DFT results

the study of adsorption in HSE06 (starting from r2SCAN's structures) predicts that the (0001) surface of In2Mo2ScC2 (P63/mmc) has an Ead of C using HSE06 of 3.99 eV, an Ead of O using HSE06 of 0.23 eV and an E_ads(C) − E_ads(O) (HSE06) of 3.76 eV.
In experiments on CoB (Pnma), the density is 7.32 g/cm³ (orthorhombic). DFT (r2SCAN) predicts that cobalt monoboride (Pnma) has a density ρ of 7.66 g/cc, an energy relative to competing phases of -126 meV/atom, a cohesive energy of 5.72 eV/atom and a total density of states (TDOS) at EF of 0.12 per eV per atom.